DFT (PBEsol) gives MnFe [P4/mmm] (-3% biaxial strain in the (100) plane) (remark: doubtful) a lowest zone-center optical phonon frequency (negative if imaginary) of 168.8 1/cm.
PET-OMat-S (machine-learned potential) gives CuPt-type InGaAs2 (under biaxial strain of +3.6% in the (0001) plane, other dimensions fixed) a lowest zone-center optical phonon frequency (negative if imaginary) of 47.34 1/cm.
MACE-MPA-0+D3(BJ) (machine-learned potential) predicts that ScAgOSe [I4_1md] has a lowest zone-center optical phonon frequency (negative if imaginary) of -242.4 1/cm.
DFT (PBE) predicts that Ir2P [Fm-3m] has a lowest zone-center optical phonon frequency (negative if imaginary) of 175.8 1/cm.